DFT results

| formula | case | functional | remark | ⁶⁷Zn NQCC (C_Q) [MHz] | quadrupolar asymmetry parameter ηQ |
|---|---|---|---|---|---|
| a-InZnO (In:Zn = 1:1) | Zn atom (bonded to 4 O at 1.92 to 2.09 Å), defect-free, quenched sample 4 | r²SCAN | such values missed their lab check; a learned potential made the glass | -23.1 | 0.53 |